{"compound": "monoclinic RuCoGa2", "space_group": "C2/m", "method": "PBEsol", "volume [Å³/atom]": 12.5}
{"compound": "Al3P2As", "space_group": "P3m1", "method": "PBEsol", "volume [Å³/atom]": 21.2}
{"compound": "wurtzite BeS", "space_group": "P63mc", "system": "at 3 GPa", "method": "HSEsol", "volume [Å³/atom]": 13.7}
{"compound": "monoclinic IrPtAg2Cu6", "space_group": "Pm", "method": "LDA", "volume [Å³/atom]": 12.8}
{"compound": "trigonal CsTiO6Cl", "space_group": "P312", "system": "+1.2% (0001) biaxial strain", "method": "LDA", "volume [Å³/atom]": 14.9}
{"compound": "orthorhombic Ni2Al", "space_group": "Cmc21", "method": "r2SCAN", "volume [Å³/atom]": 11.6}
{"compound": "triclinic ordered ZnGePSb0.5As0.5", "space_group": "P1", "method": "PBEsol", "volume [Å³/atom]": 22.2}
{"compound": "hexagonal CoZn2Al6", "space_group": "P-62m", "method": "SevenNet-0 (machine-learned potential)", "remark": "doubtful: it relaxed to a cell whose proportions differ from the given one's by over 8%", "volume [Å³/atom]": 15.9}
{"compound": "tetragonal ordered CuIn0.5Ga0.5Se2", "space_group": "I-4", "method": "HSE06", "volume [Å³/atom]": 23.5}
{"compound": "rhombohedral AsP3", "space_group": "R3", "method": "LDA", "volume [Å³/atom]": 19.0}
{"compound": "trigonal ordered Cd0.5Zn0.5Se0.25Te0.75", "space_group": "P3m1", "method": "PET-OMat-S (machine-learned potential)", "volume [Å³/atom]": 31.4}
{"compound": "orthorhombic ZnSiPAs", "space_group": "I212121", "method": "HSE06", "volume [Å³/atom]": 20.3}